Crystal, Symmetry, Case, Functional, Remark, Result
SnCu2MgSe4(110) surface, "Pmn21, No. 31", 10.6-Å-thick slab, GGA-PBEsol, -, EA 4.3 eV
Zr3Hf2ScN6(010) surface, "C2/m, No. 12", 9.6-Å-thick slab, SOGGA, -, theoretical VBM–CBM gap 0.0 eV
Mg3TiCoRh3, I212121, -, MACE-MPA-0 (machine-learned potential), -, shear sound speed (polycrystalline) 2.963 km/s; Debye temperature from elastic constants 401.8 K
Cs2GeCl5I, "I4mm, No. 107", -, rSCAN, doubtful: it includes the strain energy of another functional's geometry, E_form -1.5 eV atom⁻¹